Calculated properties

Crystal, Space group, System, lab value, Functional, Remark, Compression modulus [GPa]
ordered In0.8Al0.2As0.8Sb0.2, #160, -, -, PBEsol, -, 54
CaTlO6I, #149, -, -, PBEsol+D3, -, 86
yttrium scandium phosphide YSc3P4, #221, -, -, PET-OMAD-S (machine-learned potential), -, 100
Ba2Cu2CoO2Se2, I4/mmm, -, -, PET-OMat-S (machine-learned potential), doubtful: it relaxed to a cell whose proportions differ from the given one's by over 8%, 71
intermetallic ZrTaRu2, #123, -, -, PBEsol, -, 224
AgPt3Cu2Al2, Fmmm, -, -, HSE06, -, 183
intermetallic MnCo4Ga3, #166, -, -, PBEsol, -, 204
ordered Mg0.8Hg0.2S0.2Se0.8, #160, -, -, PET-OMat-S (machine-learned potential), -, 46
K2YBiSeS3, #6, -, -, PBEsol, -, 42
FrKI2, R-3m, -, -, PET-MAD-S 1.6 (machine-learned potential), -, 9
LiC2N2Br, #12, -, -, PBEsol, -, 21
ZnPtNi2N, P4/mmm, -, -, r2SCAN, -, 209
intermetallic TaNb2MoCo2, #42, -, -, SevenNet-l3i5 (machine-learned potential), -, 222
intermetallic Ca2Pd3Ag, #166, -, -, PBEsol, -, 99
Cd5OSe4, #119, -, -, LDA, -, 69
Nb7Mo, I4/mmm, -, -, GFN1-xTB (tight binding), -, 111
Sn2As2Te5, #164, -, -, rVV10, -, 40
SrHfP2O8, #147, -, -, HSE06, -, 67
intermetallic Co2MnIn, #225, -, -, HSE06, doubtful, 88
cotunnite-type PbBr2, Pnma, at 4 GPa, -, PBEsol, -, 50
Ba2SrPbPt2O6, #8, -, -, PBEsol, -, 104
intermetallic La2Ru3Mn, #166, -, -, PBEsol, -, 138
ordered Cd0.5Hg0.25Zn0.25Se, #156, -, -, PET-MAD-S 1.6+D3(BJ) (machine-learned potential), -, 52
GePbCSn, P-4m2, -, -, MACE-MPA-0 (machine-learned potential), -, 58
hafnium cobalt germanide HfCoGe, #129, -, -, MACE-MPA-0 (machine-learned potential), -, 158
MgAg2SiS4, #121, -, -, PBEsol, -, 68
Ca3SiO5, P-43m, -, -, rigid-ion Morse (force field), -, 100
ordered PtSe0.5S0.5, #69, -, -, PET-OMAD-S (machine-learned potential), -, 119
ordered In0.4Ga0.2Al0.4N, #119, -, -, SevenNet-l3i5 (machine-learned potential), -, 156
ordered Cs0.5K0.5CdCl2Br, #139, -, -, B3LYP, -, 28
SrO, P63/mmc, started as wurtzite, "SrO (halite, Fm-3m): bulk modulus 91 GPa (298 K, isothermal)", r2SCAN, -, 75
Sb4Se3, #166, -, -, rev-vdW-DF2, -, 39